Simulation summary

At the r2SCAN with half a core hole level, a random O atom in a-In-Zn-O (cation ratio In:Zn = 2:1) (defect-free) (remark: such values missed their lab check; a learned potential made the glass) shows an onset of the O K-edge absorption (where the cross-section reaches 0.25 Mb, with 1 eV broadening, calibrated to ZnO's measured peak, mean over the 10 sites where it's bonded to 3 In) of 531.18 eV, an onset of the O K-edge absorption (where the cross-section reaches 0.25 Mb, with 1 eV broadening, calibrated to ZnO's measured peak, mean over the 26 sites where it's bonded to 3 In and 1 Zn) of 531.42 eV, an onset of the O K-edge absorption (where the cross-section reaches 0.25 Mb, with 1 eV broadening, calibrated to ZnO's measured peak, mean over the 9 sites where it's bonded to 4 In) of 531.40 eV, an onset of the O K-edge absorption (where the cross-section reaches 0.25 Mb, with 1 eV broadening, calibrated to ZnO's measured peak, mean over the 4 sites where it's bonded to 1 In and 3 Zn) of 531.79 eV, a centroid of the O K-edge absorption (over 528 to 548 eV, with 1 eV broadening, calibrated to ZnO's measured peak, mean over 64 sites) of 538.45 eV and a centroid of the O K-edge absorption (over 528 to 548 eV, with 1 eV broadening, calibrated to ZnO's measured peak, lowest of 64 sites) of 537.74 eV. According to r2SCAN with half a core hole, an O atom (neighbours Ga at 1.84 Å (which has 4 O), In at 2.10 Å (5 O), In at 2.13 Å (6 O)) in amorphous InGaZnO4 (cooled at 270 K/ps) (defect-free, quenched sample 8, 1 eV broadening, energy scale calibrated to ZnO's measured peak) (remark: such values missed their lab check; a learned potential made the glass) has an onset of the O K-edge absorption (where the cross-section reaches 0.25 Mb) of 531.57 eV, a centroid of the O K-edge absorption (over 528 to 548 eV) of 538.75 eV, a peak energy of the O K-edge absorption (1st of 2 peaks) of 534.1 eV and a peak energy of the O K-edge absorption (2nd of 2 peaks) of 539.9 eV. At the LAK with a full core hole on r2SCAN geometries level, an O atom (neighbours Ga at 1.83 Å (which has 4 O), Ga at 1.85 Å (4 O), Zn at 2.14 Å (4 O); 3.19 Å from the defect) at an O vacancy (charge 0; the missing O was bonded to 1 In and 2 Zn; nearest metals Zn at 1.9 Å, Zn at 2.0 Å, Ga at 2.7 Å, In at 2.7 Å and Zn at 3.5 Å) in amorphous In-Ga-Zn-O (In:Ga:Zn = 1:1:2) (broadening of 1 eV, energy axis shifted so the ZnO peak matches experiment) (remark: such values missed their lab check; a learned potential made the glass) shows an onset of the O K-edge absorption (where the cross-section reaches 0.25 Mb) of 532.12 eV, a centroid of the O K-edge absorption (over 528 to 548 eV) of 538.49 eV, a peak energy of the O K-edge absorption (1st of 3 peaks) of 534.6 eV, a peak energy of the O K-edge absorption (2nd of 3 peaks) of 539.2 eV and a peak energy of the O K-edge absorption (3rd of 3 peaks) of 542.7 eV. At the LAK with a full core hole on r2SCAN geometries level, an O atom (of a hydroxyl; neighbours In at 2.13 Å (which has 5 O), In at 2.14 Å (6 O); H at 0.977 Å; 0.98 Å from the defect) at interstitial H (charge +1; as a hydroxyl; nearest metals In at 2.6 Å, In at 2.8 Å, In at 2.8 Å, Ga at 3.3 Å and In at 3.6 Å) in amorphous In-Ga oxide (In:Ga = 2:1) (1 eV broadening, energy scale calibrated to ZnO's measured peak) (remark: such values missed their lab check; a learned potential made the glass) shows an onset of the O K-edge absorption (where the cross-section reaches 0.25 Mb) of 532.62 eV, a centroid of the O K-edge absorption (over 528 to 548 eV) of 539.32 eV, a peak energy of the O K-edge absorption (1st of 4 peaks) of 533.7 eV, a peak energy of the O K-edge absorption (2nd of 4 peaks) of 536.4 eV, a peak energy of the O K-edge absorption (3rd of 4 peaks) of 539.3 eV and a peak energy of the O K-edge absorption (4th of 4 peaks) of 547.3 eV. At the r2SCAN with half a core hole level, an O atom (neighbours Ga at 1.85 Å (which has 4 O), In at 2.12 Å (5 O), In at 2.14 Å (7 O)) in a-In-Ga-O (cation ratio In:Ga = 3:1) (pristine structure from quench run 5, 1 eV line broadening, absolute energy scale set by the measured peak of ZnO) (remark: such values missed their lab check; a learned potential made the glass) shows an onset of the O K-edge absorption (where the cross-section reaches 0.25 Mb) of 531.90 eV, a centroid of the O K-edge absorption (over 528 to 548 eV) of 538.81 eV, a peak energy of the O K-edge absorption (1st of 3 peaks) of 533.8 eV, a peak energy of the O K-edge absorption (2nd of 3 peaks) of 536.2 eV and a peak energy of the O K-edge absorption (3rd of 3 peaks) of 540.2 eV. According to r2SCAN with half a core hole, an O atom (neighbours Zn at 1.92 Å (which has 4 O), Zn at 2.01 Å (5 O), In at 2.03 Å (6 O), In at 2.54 Å (5 O)) in amorphous In-Ga-Zn-O (In:Ga:Zn = 2:1:3) (pristine structure from quench run 4, 1 eV line broadening, absolute energy scale set by the measured peak of ZnO) (remark: such values missed their lab check; a learned potential made the glass) has an onset of the O K-edge absorption (where the cross-section reaches 0.25 Mb) of 531.37 eV, a centroid of the O K-edge absorption (over 528 to 548 eV) of 538.64 eV, a peak energy of the O K-edge absorption (1st of 2 peaks) of 533.4 eV and a peak energy of the O K-edge absorption (2nd of 2 peaks) of 537.3 eV. According to r2SCAN with a full core hole, an O atom (neighbours Ga at 1.84 Å (which has 4 O), Ga at 2.03 Å (5 O), Ga at 2.16 Å (5 O), In at 2.25 Å (6 O)) in amorphous In-Ga-Zn-O (In:Ga:Zn = 2:3:1) (pristine structure from quench run 1, 1 eV line broadening, absolute energy scale set by the measured peak of ZnO) (remark: such values missed their lab check; a learned potential made the glass) has an onset of the O K-edge absorption (where the cross-section reaches 0.25 Mb) of 532.69 eV, a centroid of the O K-edge absorption (over 528 to 548 eV) of 538.59 eV, a peak energy of the O K-edge absorption (1st of 3 peaks) of 535.0 eV, a peak energy of the O K-edge absorption (2nd of 3 peaks) of 537.5 eV and a peak energy of the O K-edge absorption (3rd of 3 peaks) of 541.7 eV. At the r2SCAN with a full core hole level, an O atom (neighbours Ga at 1.84 Å (which has 4 O), Ga at 1.87 Å (4 O), Zn at 1.93 Å (4 O)) in a-Ga-Zn-O (cation ratio Ga:Zn = 2:1) (pristine structure from quench run 5, 1 eV line broadening, absolute energy scale set by the measured peak of ZnO) (remark: such values missed their lab check; a learned potential made the glass) shows an onset of the O K-edge absorption (where the cross-section reaches 0.25 Mb) of 532.64 eV, a centroid of the O K-edge absorption (over 528 to 548 eV) of 538.84 eV, a peak energy of the O K-edge absorption (1st of 2 peaks) of 534.1 eV and a peak energy of the O K-edge absorption (2nd of 2 peaks) of 538.0 eV. At the r2SCAN with half a core hole level, the mean spectrum of 8 random O atoms in a-Ga-Zn-O (cation ratio Ga:Zn = 1:2) (pristine structure from quench run 2, 1 eV line broadening, absolute energy scale set by the measured peak of ZnO) (remark: such values missed their lab check; a learned potential made the glass) shows an onset of the O K-edge absorption (where the cross-section reaches 0.25 Mb) of 532.31 eV, a centroid of the O K-edge absorption (over 528 to 548 eV) of 538.95 eV and a peak energy of the O K-edge absorption (the only peak) of 536.8 eV. According to LAK with a full core hole on r2SCAN geometries, an O atom (neighbours Zn at 2.00 Å (which has 4 O), In at 2.14 Å (6 O), In at 2.18 Å (6 O), In at 2.18 Å (5 O)) in amorphous In-Ga-Zn-O (In:Ga:Zn = 4:1:1) (pristine structure from quench run 5, 1 eV line broadening, absolute energy scale set by the measured peak of ZnO) (remark: such values missed their lab check; a learned potential made the glass) has an onset of the O K-edge absorption (where the cross-section reaches 0.25 Mb) of 531.39 eV, a centroid of the O K-edge absorption (over 528 to 548 eV) of 538.69 eV, a peak energy of the O K-edge absorption (1st of 3 peaks) of 533.2 eV, a peak energy of the O K-edge absorption (2nd of 3 peaks) of 535.7 eV and a peak energy of the O K-edge absorption (3rd of 3 peaks) of 539.2 eV. At the LAK with a full core hole on r2SCAN geometries level, an O atom (neighbours Ga at 1.82 Å (which has 4 O), In at 2.13 Å (5 O), Zn at 2.21 Å (5 O), In at 2.45 Å (6 O)) in amorphous In-Ga-Zn oxide (In:Ga:Zn = 2:1:1) (defect-free, quenched sample 5, 1 eV broadening, energy scale calibrated to ZnO's measured peak) (remark: such values missed their lab check; a learned potential made the glass) shows an onset of the O K-edge absorption (where the cross-section reaches 0.25 Mb) of 531.72 eV, a centroid of the O K-edge absorption (over 528 to 548 eV) of 538.45 eV, a peak energy of the O K-edge absorption (1st of 5 peaks) of 533.7 eV, a peak energy of the O K-edge absorption (2nd of 5 peaks) of 535.6 eV, a peak energy of the O K-edge absorption (3rd of 5 peaks) of 537.7 eV and a peak energy of the O K-edge absorption (4th of 5 peaks) of 539.1 eV. According to r2SCAN with half a core hole, the mean spectrum of 8 random O atoms in amorphous In-Ga-Zn-O (In:Ga:Zn = 1:3:2) (pristine structure from quench run 5, 1 eV line broadening, absolute energy scale set by the measured peak of ZnO) (remark: such values missed their lab check; a learned potential made the glass) has an onset of the O K-edge absorption (where the cross-section reaches 0.25 Mb) of 532.22 eV, a centroid of the O K-edge absorption (over 528 to 548 eV) of 539.00 eV, a peak energy of the O K-edge absorption (1st of 2 peaks) of 534.8 eV and a peak energy of the O K-edge absorption (2nd of 2 peaks) of 537.4 eV. According to r2SCAN with half a core hole, an O atom (neighbours Ga at 1.82 Å (which has 5 O), Ga at 1.85 Å (5 O)) in a-In-Ga-O (cation ratio In:Ga = 1:5) (pristine structure from quench run 5, 1 eV line broadening, absolute energy scale set by the measured peak of ZnO) (remark: such values missed their lab check; a learned potential made the glass) has an onset of the O K-edge absorption (where the cross-section reaches 0.25 Mb) of 532.18 eV, a centroid of the O K-edge absorption (over 528 to 548 eV) of 539.08 eV, a peak energy of the O K-edge absorption (1st of 3 peaks) of 534.8 eV, a peak energy of the O K-edge absorption (2nd of 3 peaks) of 539.1 eV and a peak energy of the O K-edge absorption (3rd of 3 peaks) of 545.0 eV. At the r2SCAN with a full core hole level, an O atom (neighbours Ga at 1.83 Å (which has 4 O), Ga at 1.87 Å (4 O), Ga at 1.99 Å (5 O)) in a-Ga-Zn-O (cation ratio Ga:Zn = 5:1) (pristine structure from quench run 4, 1 eV line broadening, absolute energy scale set by the measured peak of ZnO) (remark: such values missed their lab check; a learned potential made the glass) shows an onset of the O K-edge absorption (where the cross-section reaches 0.25 Mb) of 532.62 eV, a centroid of the O K-edge absorption (over 528 to 548 eV) of 538.93 eV, a peak energy of the O K-edge absorption (1st of 4 peaks) of 534.4 eV, a peak energy of the O K-edge absorption (2nd of 4 peaks) of 536.1 eV, a peak energy of the O K-edge absorption (3rd of 4 peaks) of 540.4 eV and a peak energy of the O K-edge absorption (4th of 4 peaks) of 544.3 eV. According to LAK with a full core hole on r2SCAN geometries, an O atom (neighbours Ga at 1.84 Å (which has 4 O), Ga at 1.89 Å (5 O), Ga at 2.11 Å (5 O)) in a-In-Ga-O (cation ratio In:Ga = 1:2) (pristine structure from quench run 7, 1 eV line broadening, absolute energy scale set by the measured peak of ZnO) (remark: such values missed their lab check; a learned potential made the glass) has an onset of the O K-edge absorption (where the cross-section reaches 0.25 Mb) of 532.53 eV, a centroid of the O K-edge absorption (over 528 to 548 eV) of 538.75 eV, a peak energy of the O K-edge absorption (1st of 3 peaks) of 534.7 eV, a peak energy of the O K-edge absorption (2nd of 3 peaks) of 537.0 eV and a peak energy of the O K-edge absorption (3rd of 3 peaks) of 546.2 eV. At the r2SCAN with a full core hole level, an O atom (of a hydroxyl; neighbours In at 2.23 Å (which has 5 O), In at 2.23 Å (5 O), In at 2.27 Å (6 O); H at 0.988 Å; 0.99 Å from the defect) at interstitial H (charge +1; as a hydroxyl; nearest metals In at 2.6 Å, In at 2.8 Å, In at 2.9 Å, In at 2.9 Å and In at 3.1 Å) in a-In-Zn-O (cation ratio In:Zn = 5:1) (broadening of 1 eV, energy axis shifted so the ZnO peak matches experiment) (remark: such values missed their lab check; a learned potential made the glass) shows an onset of the O K-edge absorption (where the cross-section reaches 0.25 Mb) of 533.42 eV, a centroid of the O K-edge absorption (over 528 to 548 eV) of 539.32 eV, a peak energy of the O K-edge absorption (1st of 2 peaks) of 537.5 eV and a peak energy of the O K-edge absorption (2nd of 2 peaks) of 545.6 eV.